DFT results

bixbyite Y2O3, V_Y-V_O pair, charge 0, spin 1/2, on the Y site with 6 O at a mean 2.28 Å, about C1 symmetry, nucleus: Y with 6 O at 2.12 to 2.39 Å, 2.39 Å from the atom with the most spin by r2SCAN on HSE06 geometries (remark: this charge is never the stable one; the isotropic part lacks core polarization) -> ⁸⁹Y Fermi contact coupling a_iso 5.72 MHz, A_dip(⁸⁹Y) (A∥ = A_iso + 2A_dip) 0.29 MHz